{"formula": "otherwise H-passivated 4H-SiC(000-1) surface with bilayer-high steps", "case": "reaction H2O(g) → OH* + H* (dissociative adsorption) at two neighbouring atoms of a step's edge (bare Si and bare Si), 2.62 nm² cell", "xc": "HSE06-D3(BJ)//r²SCAN+rVV10", "remark": "not checked against measurements; a structure isn't fully relaxed; its electronic state is in doubt", "reaction energy ΔE, separated reactants → product [eV]": -4.11}
{"formula": "amorphous 4:1:1 indium-gallium-zinc oxide", "case": "O atom (bonded to 3 In; 2.79 Å from the defect) at an O vacancy (charge +2; the missing O was bonded to 3 In and 1 Ga; nearest metals In at 2.2 Å, Ga at 2.2 Å, In at 2.4 Å, In at 2.7 Å and Zn at 3.0 Å)", "xc": "LAK on r²SCAN geometries", "remark": "such values missed their lab check; a learned potential made the glass; includes a lasting rearrangement of the glass", "¹⁷O quadrupole coupling constant (C_Q) [MHz]": -3.00}
{"formula": "gas-phase ion-pair formation e⁻ + EtSH → CH3CHSH⁺ + H⁻ + e⁻", "case": "parent molecule: ethanethiol", "xc": "PBE0-D3(BJ)//ωB97X-D3(BJ)", "remark": "not checked against measurements", "thermochemical threshold at 0 K [eV]": 10.18}
{"formula": "hydrogen at the Σ13 (510)[001] symmetric tilt boundary of body-centered cubic Mo", "case": "one solute atom per 0.76 nm²", "xc": "RPBE", "remark": "the same calculation in r2SCAN missed its lab check", "min E_seg vs. interstitial solute in bulk Mo (E_seg < 0: segregation favored) [eV]": -0.94}
{"formula": "amorphous 10:1:1 indium-gallium-zinc oxide", "case": "O atom (bonded to 3 In; 2.95 Å from the defect) at an O vacancy holding one H (charge +1; as H on metal; the missing O was bonded to 4 In; nearest metals In at 2.2 Å, In at 2.2 Å, In at 2.5 Å, In at 3.1 Å and Zn at 3.4 Å)", "xc": "DFT-r2SCAN", "remark": "such values missed their lab check; a learned potential made the glass", "¹⁷O quadrupole coupling constant (C_Q) [MHz]": 4.48, "quadrupole asymmetry parameter η": 0.23}
{"formula": "the reaction chd* → cyclo[CH2CHCHCHCHCH]* + H* on N/Ti-terminated TiN(100)", "case": "chd: 1,3-cyclohexadiene", "xc": "harmonic transition-state theory on rev-vdW-DF2", "remark": "this method missed its lab check on barriers", "log10 kf(200 °C) in s⁻¹": 2.9, "log10 kf(300 °C) in s⁻¹": 4.5, "log10 kf(400 °C) in s⁻¹": 5.7, "300 °C reverse rate constant per site at unit coverages, log10(k/s⁻¹)": 5.7, "base-10 logarithm of the reactive sticking coefficient at 300 °C": -5.7}
{"formula": "bond scission in a free Rh(SiH3)(CO) molecule to form Rh(CO) and SiH3", "xc": "PBE0-D3(BJ)//ωB97X-D3(BJ)", "remark": "not checked against measurements", "bond cleavage energy at 0 K [eV]": 2.81}
{"formula": "amorphous SiO2", "case": "reaction Si-O + H2 → Si-H + H-O of one molecule with one Si-O bond, at the bond with the lowest transition state found", "xc": "r²SCAN+rVV10", "remark": "barely checked against measurements; a learned potential made the glass; probably about 0.2 eV too low, to judge by coupled cluster on molecules", "ΔE‡ relative to the molecule's lowest minimum beside the bond [eV]": 1.89}
{"formula": "the gas-phase dissociative electron attachment e⁻ + CF3CHF → CF3CF + H⁻", "case": "parent molecule: 1,2,2,2-tetrafluoroethyl radical", "xc": "B2GP-PLYP-D3(BJ)//ωB97X-D3(BJ)", "remark": "not checked against measurements", "thermochemical threshold at 0 K [eV]": 3.67}
{"formula": "Al(Me-amd)(CH3)2 adsorbed on Ru(0001)", "case": "Me-amd: N,N'-dimethylacetamidinate", "xc": "RPBE//rev-vdW-DF2", "remark": "the same calculation in rev-vdW-DF2 missed its lab check; a bond is so stretched that an adsorbate may be little more than its pieces; some starts fell apart, so it may be short-lived", "surface binding energy of the adsorbate, Eb (negative if bound) [eV]": -0.01, "energy of formation from Al(s), CH4(g), NH3(g) and H2(g) [eV]": 5.63}
{"formula": "amorphous In-Ga-Zn oxide (In:Ga:Zn = 1:1:2)", "case": "O atom (bonded to 1 Ga and 2 Zn; 2.48 Å from the defect) at interstitial H (charge -1; as H on metal; nearest metals Ga at 1.7 Å, In at 1.9 Å, Zn at 2.7 Å, In at 3.1 Å and Zn at 3.2 Å)", "xc": "DFT-r2SCAN", "remark": "such values missed their lab check; a learned potential made the glass; usually not the lowest form at this charge", "¹⁷O quadrupole coupling constant (C_Q) [MHz]": 5.05, "quadrupole asymmetry parameter η": 0.15}
{"formula": "amorphous In-Ga-O with In:Ga = 2:1", "case": "O atom (bonded to 2 In and 1 Ga; 2.74 Å from the defect) at an O vacancy (charge +2; the missing O was bonded to 1 In and 2 Ga; nearest metals Ga at 2.3 Å, Ga at 2.4 Å, In at 2.4 Å, Ga at 3.1 Å and Ga at 3.1 Å)", "xc": "DFT-r2SCAN", "remark": "such values missed their lab check; a learned potential made the glass; the structure isn't a minimum in HSE06; includes a lasting rearrangement of the glass", "¹⁷O quadrupole coupling constant (C_Q) [MHz]": 5.77, "quadrupole asymmetry parameter η": 0.38}